According to DFT (r2SCAN), Na interstitial at the interstitial-type Frank partial dislocation in elemental silicon (Fd-3m, #227) (Burgers vector 1/3⟨111⟩, line along ⟨110⟩, fault plane (111), core structure: 5/7 ring, with every atom fourfold, one defect per 15.4 Å of line) has a d<sub>min</sub>(Na–X) in bulk, X = any neighboring atom, charge state +1 of 2.51 Å and a Löwdin charge of Na in the bulk, charge state +1 of 0.76 e.